Simulation summary

crystal, system, functional, remark, result
"amorphous Si3N4 film surface with NH2 and NH site densities of 4.3 and 4.3 nm⁻², respectively", "reaction N-H* + Ru(tmm)(CO)3 → N-Ru(CO)3(tmm·H)* (Ru(tmm)(CO)3 = tricarbonyl(trimethylenemethane)ruthenium) at a full inhibitor layer of pivalic acid (bound by tBuCOOH + NH2* → C5H9O2* + NH3; 3.4 per nm²), less one molecule per cell,, 1.16 nm² cell, gas at 10 Pa", transition-state theory on r2SCAN+rVV10, "not checked against measurements; from a constrained structure, not a true saddle; its edge-sharing tetrahedra may be unusually reactive; one patch of a glass that a learned potential made; the slab has a lower form; with estimated vibrations", "log10(A / s⁻¹) for the reaction from the adsorbed state at 250 °C 13.2; lg(k/s⁻¹) for the reaction starting from the adsorbed state, 250 °C -7.2"
monoclinic HfO2 (P21/c), "clamped to the polar phase's (001) plane at +2% biaxial strain, in its own lowest orientation", r2SCAN+rVV10, -, crystal density 10.152 g cm⁻³; effective frequency of the polar lattice vibrations 346 cm-1
an extra Sn atom in amorphous AlN, "charge +4, Fermi level at mid-gap, mean over cells' lowest sites", r2SCAN+rVV10 on r2SCAN geometries, not checked against measurements; a learned potential made the glass, solution energy relative to bulk Sn 4.96 eV; solution energy relative to an isolated Sn atom 1.57 eV
low-density non-crystalline InGaZnO4 (mass density 4.75 g/cm³), "In atom (bonded to 5 O; 2.55 Å from the defect) at interstitial H (charge +1; as a hydroxyl; nearest metals Zn at 2.5 Å, In at 2.6 Å, Ga at 2.6 Å, Zn at 2.6 Å and Zn at 2.8 Å)", HSE06 on r2SCAN geometries, "such values missed their lab check, which had only other elements; a learned potential made the glass; includes a lasting rearrangement of the glass", C_Q(¹¹⁵In) 186 MHz